PBE run on TiSiC₂ in P6₃mc finished: formation enthalpy = -0.10 eV atom⁻¹
PBE run on HfGeN₂ in P4/mmm finished: formation enthalpy = -0.50 eV atom⁻¹